First-principles data

Cu (Fm-3m), cleavage along a (100) plane doped with Hf at Cu sites, Γ_Hf = 3.92 nm⁻² (1 per 4 primitive 2D cells), cell charge q = 0, cleaved between atomic planes spaced by 1.79 Å by PBEsol on rescaled r2SCAN geometries (remark: not checked against measurements) → rigid ΔW_sep per Hf atom (doped minus pure crystal) 0.26 eV, peak cohesive stress in unrelaxed cleavage, approximated by the stress at r2SCAN's peak-stress opening 24.9 GPa, relative change in maximum cleavage stress with respect to the pristine crystal, estimated at the separation where the r²SCAN traction peaks 0.0 %